Calculated properties

free-standing wurtzite (P6_3mc) GaN(0001) slab with 7 cation layers, 2×2 cell, with 3 × (OH⁻ added on the positive face and H⁺ added on the negative face), doped with 1 Y for Ga per 35 Å² cell, dopants in the outermost cation layer at the polarization's positive face / r2SCAN on r2SCAN+rVV10 geometries (remark: not checked against measurements) / solution energy (taking up rock-salt YN and giving off wurtzite GaN): -1.565 eV per Y
the reaction SiH2Cl2* → SiH2Cl* + Cl* on Si-terminated NiSi2(111) precovered with 7.8 CO per nm², 1.15 nm² cell / harmonic transition-state theory on optB88-vdW//rev-vdW-DF2 (remark: the same calculation in rev-vdW-DF2 missed its lab check on clean surfaces' barriers; the layer has a lower arrangement that the search missed; counts from the reactant's rearranged layer; the top may be too high, as its layer is in a higher form than the reactant's; the layer is metastable) / log10 of the reactive sticking coefficient at 300 °C, neglecting site blocking by the layer: -5.0
monoclinic ZrO2 [P21/c], Ca on Zr's site next to interstitial H, in its lowest form at each charge / DFT (r2SCAN) (remark: not checked against measurements) / minimum principal component of the elastic dipole tensor, charge state -1, Fermi level at the valence band maximum (positive for expansion): 5.5 eV / median eigenvalue of P_ij for q = -1 and E_F = E_v (positive = lattice expansion): 7.1 eV / elastic dipole tensor, max. principal value (q = -1, E_F at VBM, > 0 for expansion): 15.6 eV
surface reaction RhCl(CO)2(ads) → RhCl(CO)(ads) + CO(ads) on Al/Rh-terminated RhAl(110) with preadsorbed Rh at a coverage of 15.8 nm⁻², 1.01 nm² cell / rev-vdW-DF2 (remark: this method missed its lab check on clean surfaces' barriers; the surface itself rearranges; the clean surface's value is doubtful) / transition-state destabilization relative to the clean surface, both energies referenced to the gas (positive = less stable): -0.65 eV
2H-WS2 [P6_3/mmc], complex of a carbon-for-sulfur substitution and a carbon-for-sulfur substitution, 2H polytype, at the measured lattice, charge 0, D3h symmetry, local vibrational mode: the 3rd highest of 5, shared by the defect's C and C, 2-fold degenerate / DFT (PBEsol) / harmonic wavenumber: 666 cm^-1
Nb in place of one Co atom 0.2 Å below the Al/Co-terminated CoAl(110) surface / rev-vdW-DF2 / signed vertical distance of Nb above the clean slab's top atoms: 0.17 angstrom / off-center displacement of Nb: 0.37 angstrom / nearest-neighbor Nb–Al distance: 2.63 angstrom / nearest-neighbor Nb–Co distance: 2.71 angstrom / Bader charge on Nb: -0.07 e / maximum host-atom displacement: 0.22 angstrom
monoclinic HfO2 [P21/c], F on O's site next to La on Hf's site, charge 0, on the O site with 3 Hf at 2.04 to 2.14 Å / DFT (r2SCAN) (remark: such values missed their lab check) / initial-state O 1s BE shift vs. pristine bulk (one atom, 4.8 Å from defect center): 0.32 eV / initial-state O 1s BE shift vs. pristine bulk (one atom, 5.3 Å from defect center): -0.20 eV
*CH3 decomposition to *CH2 + *H over Ru(10-15) already covered by 7.4 CH3/nm², 1.35 nm² cell / RPBE//rev-vdW-DF2 (remark: not checked against measurements) / reaction energy relative to isolated adsorbed species, without coadsorbate interactions: -0.13 eV
Rh(MeCp)(chd) adsorbed on Rh(211) precovered with 11.2 H per nm², 1.78 nm² cell, chd: 1,3-cyclohexadiene / optB88-vdW//rev-vdW-DF2 (remark: the same calculation in rev-vdW-DF2 missed its lab check on clean surfaces; an adsorbate's ring lies on the surface, and has nearly left its metal) / surface binding energy of the adsorbate, E_b (negative if bound): -2.21 eV / ΔE_ads relative to the clean surface (positive = weaker adsorption): 0.87 eV
Ge(110) slab with H atoms on the remaining surface sites, band of the Ge-H stretch of GeH bonded to two Ge (one mode per cell) at the reacting site after the step GeH3* → GeH* + H2(g) (at two bonded surface atoms (Ge-GeH3 and Ge-H)), 1.4 nm² cell / r2SCAN+rVV10 (remark: not checked against measurements; the product may have lower forms) / absolute IR intensity A per cell (E-field perpendicular to the surface): 6.5 km/mol
amorphous SiO2 with one OH group per six Si atoms (Si36O75H6 model), reaction Si-OH + CH3OH → Si-OCH3 + H2O of one molecule with one Si-OH bond, at one 1.61 Å bond picked as typical, with the attacked Si bonded to 4 O, and the leaving O to 1 H and 1 Si at an angle of 122° to the bond / rev-vdW-DF2 on r2SCAN+rVV10 geometries (remark: barely checked against measurements; the glass is a bond-switching model; probably about 0.2 eV too low, to judge by coupled cluster on molecules; the highest of 2 saddles) / energy of the transition state with respect to the separated reactants (free molecule and glass): 1.10 eV / E_act with respect to the molecule's most favorable state next to the bond: 1.07 eV
hexagonal La2O3 [P-3m1], Y on La's site next to Y on La's site, charge -1, spin 1/2, about C1 symmetry, nucleus: Y with 7 O at 2.23 to 2.78 Å, part of the defect, 7.2 Å from the atom with the most spin / PBEsol on HSE06 geometries (remark: the defect's images may have set the spin's place) / site spin magnetisation (Voronoi-cell integration): 0.002 electrons